Simulation summary

Crystal; Symmetry; System; Method; Remark; Result
Y3PdAg2; P-3m1, No. 164; platinum dopant on a palladium site, 1 in 6; r²SCAN+SOC; -; electronic density of states near the Fermi level (within about 0.4 eV) 0.637 states/eV per atom
K2NaCdF6; I4/m; (100) surface, 12.0 Å film; hybrid DFT (HSE06); -; calculated energy band gap 0.00 eV
BaNiGe2; P21/m, No. 11; -; PBEsol+DMFT; -; "largest screened d-shell local moment in the paramagnetic phase 0.068 μ_B; maximum equal-time d-shell moment 0.988 μ_B; quasiparticle mass renormalization 1.137"
TaNb2VN4; P3m1, No. 156; -; optPBE-vdW; doubtful: it includes the strain energy of another functional's geometry; ΔH_f -1.23 eV per atom
In3Te; R-3m, No. 166; neutral interstitial carbon atom, 28-atom cell; DFT (r2SCAN); -; electronic density of states near the Fermi level (within about 0.4 eV) 0.359 states/eV per atom
MgZrO3; R-3, No. 148; (11-20)-oriented surface, 8.0 Å film; HISS; -; conduction band minimum below the vacuum level 2.21 eV
TaSi2C3; I-4m2, No. 119; (100)-oriented surface, 4.8 Å film; DFT (r2SCAN); -; electronic density of states near the Fermi level (within about 0.2 eV) 0.363 states/eV per atom
MgSc2Sn; P4/mmm; Sb substituting for Sn, 1 in 8; DFT (PBEsol); -; electronic density of states near the Fermi level (within about 0.4 eV) 0.974 states/eV per atom
Mg2SiO4; P-3m1; C substituting for O (site 1 of 2), 1 in 24; optB86b-vdW; -; "total magnetic moment per cell 2 μ_B; largest on-site spin moment 0.783 μ_B"
Ta2Co3Si; P63/mmc, No. 194; (10-10)-oriented surface, 4.2 Å film; DFT (r2SCAN); -; electronic density of states near the Fermi level (within about 0.2 eV) 1.175 states/eV per atom
CaRhSn2; -; (001)-cut slab, about 15 Å thick; SCAN+rVV10; -; E_vac − E_F 4.15 eV
Cr5BSi3; P63/mcm, No. 193; aluminum dopant on a silicon site, 1 in 12; DFT (PBEsol); -; substitution energy E_sub 0.90 eV